First-principles data

Task: estimate the ωB97X-D3(BJ) result for gaseous Mn(NH2)(CO)3 (name: amidotricarbonylmanganese).
Answer: d(Mn–N) 1.812 Å, min. Mn-C distance (centre to ligand) 1.786 Å, longest Mn–C distance from the central atom to a ligand 1.817 Å, minimum bond angle θ(C–Mn–C) 91 deg, maximum bond angle θ(C-Mn-C) 92 deg and smallest ∠(C–Mn–N) 100 deg